Computed values

ωB97M-V//r2SCAN+rVV10 with a CCSD(T) cluster correction predicts that the reaction GeH4(g) + H* → GeH3* + H2(g) (exchange with a surface group; the molecule's Ge atom gives one of its own H atoms to the leaving group, and takes the surface's) at a surface Si atom on H-covered Si(001)-2×1 (2.36 nm² cell) (remark: not checked against measurements) has an activation energy from the adsorbed state of 2.24 eV, a transition-state energy relative to the separated reactants of 1.98 eV, a barrier for the back reaction of the adsorbed products of 2.31 eV and an energetic span of the reaction path, desorption included (largest rise from any state to a later one) of 2.24 eV.